Compound; Space group; Case; Method; Remark; Result
BPSG with an atomic ratio B:P:Si = 3:2:14 (modeled as Si28B6P4O75); -; reaction P-O + NH3 → P-NH2 + H-O of one molecule with one P-O bond, at one 1.57 Å bond picked as typical, with the attacked P bonded to 4 O, and the leaving O to 1 P and 1 Si at an angle of 138° to the bond; r2SCAN+rVV10; "this method missed its lab check on reaction energies; the glass is a bond-switching model"; "reaction free energy (25 °C, 1 bar of each gas) 0.84 eV; reaction free energy (400 °C, 1 bar of each gas) 1.49 eV; reaction free energy (900 °C, 1 bar of each gas) 2.31 eV"
the aqueous cleavage of the Y-O bond of Y(OH)2(H2O)-OY(OH)2(H2O) (a cluster model of Y2O3) by F⁻; -; 3 further explicit waters, etchant at 1 mol/L, a path on which the metal first binds the new group; ωB97M-V/SMD//B3LYP-D4; "this method missed its lab check; the metal has fewer neighbors than in many solids, so may react far more easily than its film; the metal may hold too few waters; ωB97M-V's barriers on metals are below measured ones; forms with a further bridge, which can be much lower, were left out"; "gas-phase electronic energy component of the Gibbs free energy of activation at 25 °C 3.2 kJ mol⁻¹; continuum solvation contribution to the Gibbs energy of activation at 25 °C 40.5 kJ mol⁻¹; zero-point energy contribution to the Gibbs free energy of activation at 25 °C 16.0 kJ mol⁻¹; thermal correction to ΔH‡ at 25 °C (ZPE not included) -9.2 kJ mol⁻¹; entropy term (-TΔS) of the free energy barrier at 25 °C 19.0 kJ mol⁻¹"
reaction PhEt* + O* → cyclo[C(CHCH3)CHCHCHCHCH]* + OH* on Mo(321); -; PhEt: ethylbenzene; RPBE//rev-vdW-DF2; -; activation energy Ea (reference: reactants adsorbed separately) 1.26 eV
I* on Si-terminated C54-TiSi2(111) (Si precoverage 15.4 nm⁻²); -; 1.36 nm² cell; rev-vdW-DF2; "the surface itself rearranges; the layer rearranges into a lower form than its reference; the layer is metastable"; "net Bader charge of the adsorbate -0.47 e; adsorption-induced work function change 0.17 eV; highest unscaled harmonic adsorbate frequency ω_max 140 1/cm"
beta-Ga2O3; -; carbon replacing oxygen, charge +1, spin 1/2, on the O site with 3 Ga at a mean 1.87 Å, about Cs symmetry, nucleus: O with 4 Ga at 1.83 to 2.10 Å, 2.72 Å from the atom with the most spin, mean of 2 alike; r2SCAN on HSE06 geometries; this charge is never the stable one; "¹⁷O quadrupolar coupling constant CQ -2.48 MHz; net spin within the atom's Voronoi cell 0.045 electrons"
amorphous InGaZnO4 of low density (5.53 g/cm³); -; "O atom (bonded to 2 In and 1 Ga; 3.83 Å from the defect) at an O vacancy holding one H (charge +1; as H on metal; the missing O was bonded to 4 In; nearest metals In at 2.2 Å, In at 2.3 Å, In at 2.5 Å, In at 2.5 Å and Ga at 3.5 Å)"; HSE06 on r2SCAN geometries; "such values missed their lab check; a learned potential made the glass"; electric quadrupole coupling constant C_Q of the O-17 nucleus 7.11 MHz
Ruddlesden-Popper Sr3Ti2O7 with 4 Ba for Sr in 2 formula units; -; lowest arrangement found, stress-free, space group Fmm2, the ideal Ruddlesden-Popper cell's axes a ≤ b; PBEsol; "not checked against measurements; functionals disagree on whether it's polar; the cell is polar, so this may be a frozen ferroelectric's response; includes local shifts around the defects"; ionic polarisation (point-charge model, formal valences) 9.5 μC cm⁻²
an adlayer of atomic H on Co/Si-terminated CoSi(100); -; 1.17 nm² cell; rev-vdW-DF2; "not checked against measurements; the surface itself rearranges"; E_f per adsorbate at 23.9 nm⁻² (average, referenced to H2(g)) -0.01 eV
non-crystalline HfO2 with 6.7 surface OH groups per square nanometer; -; reaction OH* + aniline → NHPh* + H2O, 1.19 nm² cell; optB88-vdW//r2SCAN+rVV10; "not checked against measurements; one patch of a glass that a learned potential made"; "E(adsorbed products) − E(separated reactants) -0.36 eV; reaction energy between isolated reactants and isolated products 0.29 eV; ΔE_des (gaseous product) 0.65 eV"
Si(001)-(2×1):H surface, apart from the reacting sites; -; reaction GeH4(g) → GeH3* + H* (dissociative adsorption) at the two atoms of one dimer (bare Si and bare Si), 2.36 nm² cell; HSE06-D3(BJ)//r2SCAN+rVV10 with a CCSD(T) cluster correction; r2SCAN+rVV10 missed its lab check on barriers; "ΔE‡ (from the adsorbed state) 0.42 eV; transition-state energy relative to the separated reactants 0.15 eV; reverse activation energy 2.66 eV; energetic span δE, max(Ej − Ei) with state j after state i 0.42 eV"
ligand exchange reaction [IrCl2(H2O)4]⁺ + Cl⁻ → [IrCl3(H2O)3] + H2O in water; -; -; r2SCAN-D4/SMD//B3LYP-D4 with 12 explicit outer waters; "the same calculation in ωB97M-V/SMD missed its lab check; the method's mean absolute error on like measurements is 1.9 log units"; lg K for complex formation at 25 °C 2.6
gas-phase dissociative ionization e⁻ + IrCp(CO)(PH3) → Ir(CO)(PH3) + Cp⁺ + 2 e⁻; -; -; r2SCAN-D4//ωB97X-D3(BJ); not checked against measurements; Eth (thermochemical, 0 K) 12.02 eV
lone Ru atom on a substrate-free pristine 1T-HfS2 single layer; -; -; rev-vdW-DF2 on r2SCAN+rVV10 geometries; the same calculation in r2SCAN+rVV10 missed its lab check; "−ΔE_ads at the most stable site, relative to the free atom 4.96 eV; ΔETS for atom permeation, referenced to the gas-phase atom -2.82 eV"
breakdown of CCHCHCCCH2CH2CO already adsorbed on ruthenium (0001) into CCH2CH2CO* and CCHCHC*; -; -; r2SCAN+rVV10//rev-vdW-DF2; the same calculation in rev-vdW-DF2 missed its lab check; forward barrier Ea,fwd, referenced to the adsorbed reactant 0.56 eV
Cl substituting for Sc at the coincidence interface of Al3Sc(111) with N-terminated TiN(111); -; one solute atom per 0.87 nm², matched at 1:4 surface cells, rotated by 0°, TiN strained by -3.4% and -3.4%; RPBE; "not checked against measurements; an idealized interface, with no sites tried inside the TiN"; min E_seg vs. substitutional solute in bulk Al3Sc (E_seg < 0: segregation favored) -0.88 eV
β-Si3N4; -; rhenium replacing silicon, net spin 2 μB at charge -5 and 1 μB at charge -6; r2SCAN; an unsure charge correction; "ΔQ (-5/-6) 1.53 amu^½ Å; largest single-atom relaxation between charge states -5 and -6 0.09 Å"
Ti2CN; No. 141; vacancy-mediated copper diffusion on the titanium sublattice, an ordered alloy; optB86b-vdW on r2SCAN geometries; "the same calculation in r2SCAN missed its lab check; diffusion in real samples may be far faster"; activation energy of diffusion with equilibrium vacancies, referenced to bulk Ti 9.27 eV
clean gold (111) surface; -; ordered monolayer of the thiol C2H6S (R-SH → RS* + ½ H2, R = ethyl), 5.49 molecules per nm², 2 per cell; r2SCAN+rVV10 on rev-vdW-DF2 geometries; "not checked against measurements; without the metal adatoms that real thiolates bind; without the herringbone reconstruction"; grafting energy per molecule from the vapour onto the ungrafted surface (favourable when negative) -0.60 eV
thermal ALD of TiAl on Al-terminated γ-TiAl(110) from TiBr4, then Al(CH3CH(CH2)CH3)3; -; doses: 10 Pa for 2 s then 100 Pa for 10 s, with 5 s purges; a mean-field microkinetic model on RPBE//rev-vdW-DF2 (worse than guessing on published processes); "this model missed its lab check; saturation is unsure, as dense layers rebuild the surface; etching; that may be false, as this functional puts deposition too far uphill; the amount may depend on the film's assumed reach; etching may be this functional's error"; "net per-cycle Al growth at 200 °C -4.3 atoms/nm²; net per-cycle Ti growth at 200 °C -4.3 atoms/nm²; net per-cycle Al growth at 300 °C -7.5 atoms/nm²; net per-cycle Ti growth at 300 °C -7.5 atoms/nm²; net per-cycle Al growth at 400 °C -7.5 atoms/nm²; net per-cycle Ti growth at 400 °C -7.5 atoms/nm²"
the gas-phase reaction PMe2(iBu) → PMe2 + iBu; -; -; a collision-limit estimate on ωB97M(2)//PBE0-D3(BJ); not checked against measurements; "upper bound on log10(k∞/s⁻¹) at 200 °C -13.9; upper bound on log10(k∞/s⁻¹) at 300 °C -7.9; upper bound on log10(k∞/s⁻¹) at 400 °C -3.8"
cyclo[C(CH2CH3)CH2CH2CH2CH2]* → cyclo[C(CH2CH3)CH2CH2CH2CH]* + H* on Al/Ni-terminated NiAl(110); -; -; rev-vdW-DF2; -; "C-H separation at the saddle point for the dissociating bond 1.45 Å; abs(ν_imag) at the TS, rigid slab 503 1/cm; q_ads(TS), net Bader charge 0.08 e; ZPE correction to the forward barrier -0.21 eV"
OH-terminated a-WO3 (4.1 OH/nm²) as a model for tungsten native oxide; -; "reaction [C4H9S]* + MoCl5 → Cl* + [C4H9S]MoCl4 at a full inhibitor layer of butanethiol (bound by BuSH + OH* → C4H9S* + H2O; 4.1 per nm²), less one molecule per cell,, 1.46 nm² cell"; r2SCAN+rVV10; "not checked against measurements; one patch of a glass that a learned potential made"; reaction energy between isolated reactants and isolated products -0.24 eV
α-cristobalite SiO2(101) with 4.9 single silanols per nm²; -; "band of the Hf-O stretch of OH bonded to Hf (mixed with the motion of the slab's own bonds; the highest in wavenumber of 3 such; one mode per cell) at the reacting site before the step Hf-O-H* + SiCl4 → Hf-O-SiCl3* + HCl (earlier: HfCl4 binds at O-H and loses Cl as HCl, then H2O replaces the grafted group's Cl with OH, releasing HCl (three times)), 1.6 nm² cell"; r2SCAN+rVV10; -; "d_avg of the bonds involved in the stretching mode 1.916 Å; bond-parallel Cartesian force constant k∥ between the two bonded atoms 25.2 eV/Å²"
4H-SiC; No. 186; arsenic–vacancy defect pair (As_Si–V_C), on the hexagonal site of C and the hexagonal site of Si, net spin 0 μB at charge +1 and 1 μB at charge 0; HSE06; -; "ΔQ (+1/0) 1.87 amu^½ Å; largest single-atom relaxation between charge states +1 and 0 0.21 Å"
interstitial molecular O2 in amorphous indium zinc oxide (In:Zn = 2:1); -; mean over sites beside voids; r2SCAN; "a learned potential made the glass; not checked against measurements, and a related check on crystals missed"; effective two-electron correlation energy (U_eff) 0.26 eV
zinc-blende ZnSe; F-43m; interstitial Cu; HSE06 + a hydrogenic model with r2SCAN's band mass; "a lower state may be missing; less sure for a partly filled d or f shell; the host's gap may be too narrow; this method missed its lab check"; "(1+/0) defect level above the top of the valence band 2.40 eV; (1+/0) defect level below the bottom of the conduction band 0.02 eV"
Ta5Ge3B; No. 193; r2SCAN structure; PBEsol + Boltzmann transport with a constant relaxation time; "the same calculation in r2SCAN missed its lab check on Hall coefficients for a constant mean free path; a component's sign depends on the scattering that is assumed"; "ordinary RH at 295 K (H ∥ a, low-field limit, negative if electron-like) -6.37 ×10⁻¹⁰ m³/C; ordinary Hall resistivity per unit field ρH/B at 295 K for weak B along c (negative for electron-like conduction) -2.56 ×10⁻¹⁰ m³/C; ordinary Hall coefficient R0 in the weak-field limit at 295 K, averaged over directions (negative for electron-like carriers) -5.10 ×10⁻¹⁰ m³/C"
gas-phase reaction SiMe3(NMe2) + NH3 → SiMe3(NH2) + HNMe2; -; -; ωB97M(2)//PBE0-D3(BJ); not checked against measurements; reaction enthalpy at 298 K 1.5 kJ mol⁻¹
amorphous indium-zinc oxide (1:3 In:Zn); -; "O atom (bonded to 1 In and 3 Zn; 3.15 Å from the defect) at interstitial H (charge +1; as a hydroxyl; nearest metals Zn at 2.4 Å, Zn at 2.5 Å, Zn at 2.5 Å, Zn at 2.5 Å and In at 2.6 Å)"; LAK on r2SCAN geometries; "such values missed their lab check; a learned potential made the glass"; electric quadrupole coupling constant C_Q of the O-17 nucleus -1.44 MHz
free-standing α-Al2O3(11-20) slab (corundum, R-3c) with 6 cation layers; -; indexed on a 4.8 × 4.8 × 13.0 Å cell, with 2 NH3 taken up on each face per 36 Å² cell; r2SCAN+rVV10; not checked against measurements; "cation Bader charge averaged over cation layer 1 on both sides (layer 1 = outermost) 2.50 e; cation Bader charge averaged over cation layer 2 on both sides (layer 1 = outermost) 2.52 e; cation Bader charge averaged over cation layer 3 on both sides (layer 1 = outermost) 2.52 e"
the 180° domain wall on (10-10) in wurtzite Al0.750In0.250N; -; the zigzag inversion boundary IDB*, one random arrangement of 216 sites; HSE06 on r2SCAN+rVV10 geometries; not checked against measurements; "domain wall formation energy per unit area 227 mJ/m²; mean DW migration barrier, planar wall, per step 553 mJ/m²"
a Si dangling bond (backed by three O) near the interface of SiO2 on Si0.5Ge0.5(001) strained to Si; -; 3.6 Å into the amorphous SiO2 from interface 2, total charge 0, reaction: Si• + H2 → Si-H + H; r2SCAN + harmonic transition-state theory; "one path at one site in one model; only H's modes are counted; no tunnelling; the same calculation in HSE06 missed its lab check"; "KIE (kH/kD) of the forward reaction at 125 °C 5.1; KIE (kH/kD) of the forward reaction at 400 °C 3.0; reverse-rate isotope ratio, H over D, at T = 125 °C 2.3; reverse-rate isotope ratio, H over D, at T = 400 °C 1.8"